First-principles data

We ran r2SCAN on a single interstitial Sb atom in a-Ru₇₀Ta₃₀ (relaxation started from the biggest holes in the network, averaged over sites) (remark: not checked against measurements; a learned potential made the glass; other atoms move most in some hops) and found that its solution energy at the transition state of the lowest-barrier hop (bulk Sb reference) is 1.99 eV.
When a single interstitial Ag atom in a-TaB₂ (relaxation started from the biggest holes in the network, averaged over sites) is calculated with PBEsol on r2SCAN geometries (remark: the same calculation in r2SCAN missed its lab check; a learned potential made the glass; other atoms move most in some hops; an estimate, as the glass settled further at some sites; single hops understate the barrier to diffusion), the solution energy at the transition state of the lowest-barrier hop (bulk Ag reference) is 4.79 eV.